First-principles data

| crystal | symmetry | theory | remark | result |
|---|---|---|---|---|
| Pd2TiO6 | P2_1/m, no. 11 | r2SCAN meta-GGA | - | energy relative to competing phases 34 meV per atom |
| Ba2CaBi2 | Pnma, no. 62 | r2SCAN+rVV10 | - | energy relative to competing phases 0 meV per atom |
| Co3Mn10N13 | C2/m, no. 12 | r2SCAN meta-GGA | - | energy relative to competing phases 50 meV per atom; cohesive energy Ec 4.58 eV per atom; D(EF) 0.28 per eV per atom |
| CsRbMgGeTe4 | C2, no. 5 | r2SCAN+rVV10 | - | energy relative to competing phases 25 meV per atom |
| mercuric iodide | Cmce, no. 64 | HSE06+D3 | with spin-orbit coupling | energy relative to competing phases 37 meV per atom |
| Li2W4O8I3Br7 | P-1, no. 2 | r2SCAN+rVV10 | - | energy relative to competing phases 30 meV per atom |
| Tl2Zn3Se4 | P2/c, no. 13 | r2SCAN meta-GGA | with spin-orbit coupling | energy relative to competing phases 62 meV per atom |
| BNH | Cm | r2SCAN+rVV10 | - | energy relative to competing phases 98 meV per atom |
| LiYMgMoN4 | Pc, no. 7 | r2SCAN meta-GGA | - | energy relative to competing phases 61 meV per atom |
| BeAl2C2 | R3m, no. 160 | r2SCAN meta-GGA | - | energy relative to competing phases 47 meV per atom |
| GaAsO4 | P21/c | r2SCAN meta-GGA | - | energy relative to competing phases 23 meV per atom |
| ScSbO4 | Cmmm, no. 65 | r2SCAN meta-GGA | - | energy relative to competing phases -83 meV per atom |
| Mg2Zn5Al2O14H14Br4Cl2F4 | P-1, no. 2 | r2SCAN+rVV10 | - | energy relative to competing phases 31 meV per atom |
| ReGe2 | C2/m, no. 12 | r2SCAN meta-GGA | with spin-orbit coupling | energy relative to competing phases 55 meV per atom |
| Li4Ag2BiSb | P-4m2, no. 115 | r2SCAN+rVV10 | with spin-orbit coupling | energy relative to competing phases 46 meV per atom |
| RbAu2In3 | P-3m1, no. 164 | r2SCAN meta-GGA | with spin-orbit coupling | energy relative to competing phases 55 meV per atom |